Calculated properties

Compound & Symmetry & Method & Result \\
\hline
BrClK$_2$ & R$\bar{3}$m, rhombohedral & AM05 & hole effective mass m$_h$* harmonically averaged over directions 1.792 m0 \\
HfPtS$_4$ & P2/m, monoclinic & PBE+D3(BJ) & softest optical mode frequency at q = 0 (negative if unstable) -80.73 cm-1 \\
GeC & P-6m2 & DFT-PBE & mass density 6.186 g cm⁻³; mean nearest-neighbour distance 2.253 Å; cell length a 3.077 Å; length of lattice vector c 2.771 Å; shortest interatomic distance involving Ge 2.253 Å \\
trigonal tellurium & - & DFT (LDA) & softest optical mode frequency at q = 0 (negative if unstable) 80.10 cm-1 \\